First-principles data

crystal & symmetry & case & functional & remark & transverse orbital magnetoresistance ratio averaged over three axes for field times mean free path of 100 T nm [%] & transverse orbital magnetoresistance ratio averaged over three axes for field times mean free path of 1000 T nm [%] & longitudinal orbital MR (three-axis average, field × mean free path = 100 T nm) [%] & longitudinal orbital MR (three-axis average, field × mean free path = 1000 T nm) [%] \\
\hline
SrIrIn2 & Cmcm & r2SCAN structure, axes a < c < b & r2SCAN+SOC + Boltzmann transport with a constant mean free path & not checked against measurements & 2.0 & 58 & 0.63 & 14 \\
YPdGe & Imm2 & r2SCAN structure, axes a < c < b & PBEsol + Boltzmann transport with a constant mean free path & not checked against measurements & 3.8 & 96 & 1.4 & 22 \\
Ag1 Lu1 Sn1 & No. 189 & crystal structure from r2SCAN & LAK + Boltzmann transport with a constant mean free path & not checked against measurements & 1.3 & 72 & 0.41 & 12 \\
Sn2 Zr1 & No. 70 & structure optimized with r2SCAN, axes chosen so that c > b > a & LAK + Boltzmann transport with a constant mean free path & not checked against measurements & 0.93 & 32 & 0.43 & 13 \\